r2SCAN, contact part run on CoFe₃Nb₂ (space group P6₃/mmc), element: Fe finished: Fe contact hyperfine field B_c = 19.0 T
r2SCAN+rVV10, contact part run on FeSb₃C₈N₈H₂₀F₂₄ (space group P1), element: Fe finished: Fe contact hyperfine field B_c = 13.7 T